Co3Si2 (P-6m2), (11-20) surface, 3.8 Å film; MACE-MPA-0 (machine-learned potential); surface energy: 1.7 J m-2